Computed values

| compound | case | functional | min. S-O distance (centre to ligand) [Å] | maximum S–O distance (central atom to ligand) [Å] | O–S–O angle [degrees] |
|---|---|---|---|---|---|
| gaseous S(OEt)2⁺ | doublet, cation of: diethoxosulfur | ωB97X-D3(BJ) | 1.529 | 1.556 | 105 |